First-principles data

| compound | space group | theory | absorption threshold for vertical transitions at α = 10 μm⁻¹ [eV] | absorption coefficient at 589 nm from direct transitions [per μm] | limiting efficiency of a 0.5-micrometre-thick solar cell based on the direct absorption spectrum [%] |
|---|---|---|---|---|---|
| BeO | Pm-3n, #223 | r²SCAN shifted to the HSE06 gap | 9.24 | 0.00 | 0.0 |